Compound, Space group, System, Theory, Remark, Result
trigonal Cd₄Hg₂SeTe₅, P3m1, "P replacing Te (site 5 of 5), 1 in 15", HSE06 hybrid DFT, -, calculated widest band gap in the vicinity of the Fermi level 0.704 eV; calculated energy gap between occupied and unoccupied states 0.000 eV
tetragonal RuRh₃, I4/mmm, -, WC, -, D(E) averaged from about 0.2 eV below to about 0.2 eV above EF 1.235 states/eV per atom; average electron speed at the Fermi level 4.820 10⁵ m/s
hexagonal Zr₄GaC₂P, P6̄m2, "Zn replacing Ga, 1 in 4", r2SCAN meta-GGA, -, "cell parameter a 3.409 angstrom; c 13.08 angstrom; doped-site bond distance d_avg, averaged over the 6 nearest neighbours 2.967 angstrom; change in average atomic volume 0.106 %"
(110) monoclinic MnCo₄Pd surface, P2/m, 4.4 Å film, HSE06 hybrid DFT, doubtful: it includes the strain energy of another functional's geometry, E_surf 1.5 J/m2
(001) orthorhombic PtAu₅Cu₆ surface, Immm, 17.7 Å film, HSE03, doubtful: it includes the strain energy of another functional's geometry, E_surf 1.2 J/m2
hexagonal Ni₇Ge, P6̄m2, -, HSE06 hybrid DFT, -, maximum site-projected spin moment 0.972 μB
orthorhombic HfZrVN₃, Imm2, -, DFT (PBEsol), -, D(E) averaged from about 0.2 eV below to about 0.2 eV above EF 0.474 states/eV per atom; electron spin polarization in an energy window around EF 20.66 %; maximum site-projected spin moment 1.033 μB
CdSiSb2, -, "(110) film, about 9 Å thick (on the ordered crystal's own axes)", HISS, -, calculated energy band gap 0.8 eV
(100) tetragonal HfTi₂Si₂ surface, P4/mbm, 6.9 Å film, DFT (PBEsol), -, D(E) averaged from about 0.2 eV below to about 0.2 eV above EF 1.120 states/eV per atom
orthorhombic Ca₂PdPt₅Al₄, Cmmm, -, r2SCAN meta-GGA, doubtful, D(E) averaged from about 0.4 eV below to about 0.4 eV above EF 0.251 states/eV per atom
(110) cubic lead diselenide surface, Pa3̄, 5.1 Å film, TM, -, E_vac − E_VBM 4.7 eV
thiogallate-type cadmium thioaluminate, -, "Si replacing Al (site 2 of 2), 1 in 10", r2SCAN meta-GGA, -, substitution energy 3.5 eV
YScAl2N4, P2/m, "neutral Al-on-Y antisite, 32-atom cell, from the pure elements", rSCAN, doubtful: it includes the strain energy of another functional's geometry, defect formation energy 0.8 eV
Hf2FeCu, Fm-3m, "(110) surface, 6.7 Å film", r2SCAN meta-GGA, -, E_surf 2.0 J/m2
KIBr2, R-3m, "neutral Br vacancy, 28-atom cell", r2SCAN meta-GGA, -, M_tot per cell 1 μB; maximum site-projected spin moment 0.474 μB
tetragonal ScHfSb, P4/nmm, "neutral interstitial Ar atom, 24-atom cell", optB86b-vdW, -, D(E) averaged from about 0.4 eV below to about 0.4 eV above EF 0.727 states/eV per atom
rhombohedral BaCa₃Sr₄Cd₈, R3m, -, PET-OMat-S (machine-learned potential), -, "single-crystal elastic constant C44 9.66 GPa; frequency of the highest optical mode at Γ in the computed cell 150.6 cm-1; Voigt-Reuss-Hill Poisson ratio ν_VRH 0.328; speed of sound (longitudinal, polycrystalline) 2.555 km/s; polycrystalline shear wave velocity 1.292 km/s; Debye temperature from elastic wave velocities 130.2 K"
rhombohedral Ti₈C₅, R3̄m, "Al replacing Ti (3-fold site), 1 in 16", BEEF-vdW, -, D(E) averaged from about 0.4 eV below to about 0.4 eV above EF 0.504 states/eV per atom
monoclinic Pb₇SnS₆Se₂, P2/m, -, r2SCAN meta-GGA, -, cell parameter a 7.359 angstrom; b lattice parameter 4.247 angstrom; c 14.10 angstrom
tetragonal Ti₄Cu₃PtAl₈, I4/mmm, -, r2SCAN meta-GGA, "doubtful: the average over energy may be far from the value at the Fermi level itself, and can even change the other way", D(E) averaged from about 0.4 eV below to about 0.4 eV above EF 0.435 states/eV per atom
triclinic Sn₃SiS₄Te₄, P1, -, rev-vdW-DF2, -, median energy of optical transitions 3.098 eV; ΔH_mix relative to SiSTe (P21/c) and SnSTe (P21/c) -0.689 meV per atom; hole eff. mass (directional harmonic avg.) 1.104 m₀
La6BiAs3Te2, P-1, -, r2SCAN+SOC, -, D(E) averaged from about 0.4 eV below to about 0.4 eV above EF 0.383 states/eV per atom
(100) monoclinic Pd₂NiF₈ surface, C2/m, 8.9 Å film, DFT (PBEsol), not the ground state, D(E) averaged from about 0.2 eV below to about 0.2 eV above EF 0.384 states/eV per atom; maximum site-projected spin moment 0.838 μB
KLi₂Sb, -, "film with its surfaces parallel to the (010) planes, about 14 Å thick (on the ordered crystal's own axes), with In for the outermost Li", r2SCAN meta-GGA, -, calculated energy band gap 0.8 eV